r2SCAN gives monoclinic (P21/c) HfO2 with Mn on 6.25% of the cation sites and compensating vacancies on 3.12% of the O sites (stress-free, one quasi-random Hf30Mn2O62 cell) a direction-averaged clamped-strain static permittivity of 17.2, a smallest principal component of the clamped static dielectric tensor of 14.9, an intermediate principal component of the static permittivity tensor (clamped) of 17.9 and a maximum principal value of the clamped static dielectric tensor (constant strain) of 18.9.
optB88-vdW//rev-vdW-DF2 gives the reaction Al(CH2CHCH2)Cl* → Al(CH2CHCH2)* + Cl* on Al/Ni-terminated NiAl(110) (remark: the same calculation in rev-vdW-DF2 missed its lab check) an ETS − EIS, with the adsorbed reactant as initial state of 0.72 eV.